{"compound": "Cl2 F4 Na2 Tc1", "space_group": "#12", "method": "r2SCAN", "Tc local moment [Bohr magnetons]": 1.70, "Cl local moment [Bohr magnetons]": 0.04, "F local moment [Bohr magnetons]": 0.07}
{"compound": "Ge1 Rb1 S2 Se1 Tl1", "space_group": "#12", "method": "r2SCAN+rVV10", "occupied Ge 4s band centre relative to the VBM [eV]": -9.85, "per-atom electron population of the occupied Ge(4p) states": 2.2, "per-atom electron population of the occupied Se(4p) states": 4.6, "occupied Se 4p band centre relative to the VBM [eV]": -1.65, "per-atom electron population of the occupied S(3p) states": 4.7, "occupied S 3p band centre relative to the VBM [eV]": -2.34}
{"compound": "Li1 O6 Ta1 Te1", "space_group": "#146", "method": "r2SCAN", "in-plane (ab) hole effective mass [m_e]": 4.9, "mh* along c [m_e]": 2.9}
{"compound": "RbRhUS3", "space_group": "Cmcm", "method": "r2SCAN", "heat of formation [eV atom⁻¹]": -1.4}
{"compound": "Cr1 Nb3 Ru2", "space_group": "#123", "method": "r2SCAN", "calculated band-gap energy [eV]": 0.0}
{"compound": "Co1 I12 Y7", "space_group": "#148", "method": "r2SCAN+rVV10", "shortest Y–Co bond length [Å]": 2.60, "shortest Y–I bond length [Å]": 3.03}
{"compound": "Al4 Cu1 Rh1 Sr2", "space_group": "#38", "method": "r2SCAN", "heat of formation [eV atom⁻¹]": -0.5}
{"compound": "Ag2 Cd1 S4 Sn1", "space_group": "#31", "system": "Mössbauer signal from 119Sn nuclei", "method": "r2SCAN+rVV10", "isomer shift at Sn nuclei (CaSnO3 or SnO2 standard) [mm/s]": 1.39, "Mössbauer quadrupole splitting of tin [mm/s]": -0.10, "Vzz(Sn) [×10²¹ V/m²]": 1.20, "quadrupole asymmetry parameter for tin": 0.28}
{"compound": "Au1 Ga3 Sc2", "space_group": "#25", "method": "r2SCAN", "saturation magnetisation μ_0M_s [T]": 0.022, "spin polarization ratio at the Fermi level [%]": -8}
{"compound": "Nb5W4Rh", "space_group": "P4/mmm", "method": "r2SCAN", "energy width ΔE of the hyperbolic window [eV]": 0.00, "interband ε2 averaged over 800–2500 nm": 68}
{"compound": "Bi3 Te1 Y4", "space_group": "#139", "method": "r2SCAN+rVV10", "Te 5s-band center vs. EF (occupied states) [eV]": -12.72, "per-atom electron population of the occupied Te(5p) states": 4.6, "Te 5p-band center vs. EF (occupied states) [eV]": -4.41}
{"compound": "Pt1 Rb2 Sb2", "space_group": "#63", "method": "r2SCAN+rVV10", "mean Rb Bader volume [Å3]": 30.2, "mean Pt Bader volume [Å3]": 27.6, "mean Sb Bader volume [Å3]": 43.3}